Simulation summary

Calculations on the reactant complex of the gas-phase protolysis Mo((CH3)3CN)2(N(CH3)2)2 + H2O2 → Mo((CH3)3CN)2(N(CH3)2)(OOH) + HN(CH3)2 (singlet) with PBE0-D3(BJ)//ωB97X-D3(BJ) (remark: not checked against measurements) yield a relative enthalpy at 298 K (vs. separated reactants) of -33.1 kJ/mol. With ωB97M-V//ωB97X-D3(BJ), we obtain for the reactant complex of the gas-phase protolysis WBr5 + N2H4 → W(NH2NH)Br4 + HBr (doublet) (remark: not checked against measurements; strong spin-orbit coupling is left out) a relative enthalpy at 298 K (vs. separated reactants) of -125.4 kJ/mol. Calculations on the reactant complex (RC) of the protolysis Ta(OH)Br4(g) + H2O(g) → Ta(OH)2Br3(g) + HBr(g) (in the singlet electronic state) with PBE0-D3(BJ)//ωB97X-D3(BJ) (remark: not checked against measurements) yield a relative enthalpy at 298 K (vs. separated reactants) of -71.0 kJ/mol. With PBE0-D3(BJ)//ωB97X-D3(BJ), we obtain for an intermediate of the gas-phase silylation Hf(N(CH3)2)4 + SiHCl3 → Hf(N(CH3)2)3(SiCl3) + HN(CH3)2 (singlet, whose only reacting bonds are the old Hf-N and the new H-N, off the path) (remark: not checked against measurements) a relative enthalpy at 298 K (vs. separated reactants) of -29.2 kJ/mol. Calculations on the product complex of the gas-phase ligand exchange Ir(CH2CHCH2)(CO)3 + SiH3N(CH3)2 → Ir(N(CH3)2)(CO)3 + SiH3CH2CHCH2 (in the singlet electronic state) with r2SCAN-D4//ωB97X-D3(BJ) (remark: not checked against measurements) yield a relative enthalpy at 298 K (vs. separated reactants) of 53.0 kJ/mol. With PW6B95-D3(BJ)//ωB97X-D3(BJ), we obtain for the pre-reactive complex for the oxidative addition reaction Ru(PF3)4 + HCl → RuHCl(PF3)4 in the gas phase (in the singlet electronic state) (remark: not checked against measurements) a relative enthalpy at 298 K (vs. separated reactants) of -41.0 kJ/mol. Calculations on the product complex of the gas-phase protolysis TaCp(CO)4 + N2H4 → Ta(NH2NH)(CO)4 + CpH (singlet) with PW6B95-D3(BJ)//ωB97X-D3(BJ) (remark: not checked against measurements) yield a relative enthalpy at 298 K (vs. separated reactants) of 99.1 kJ/mol. With PBE0-D3(BJ)//ωB97X-D3(BJ), we obtain for the reactant complex of the gas-phase oxidative addition RhCl(PF3) + CH3OH → RhH(CH3O)Cl(PF3) (triplet) (remark: not checked against measurements) a relative enthalpy at 298 K (vs. separated reactants) of -65.3 kJ/mol.